Simulation summary

We ran r²SCAN on Zn5S2Se3 in Imm2 (-2.4% uniaxial strain along [010]) and found that its longest S bond length in the first coordination shell is 2.355 Å and its average strain perpendicular to the loading direction is 0.692 %.
We ran HSE06 on InAl2GaAs2Sb2 in Pm and found that its V/N is 27.3 A^3/atom.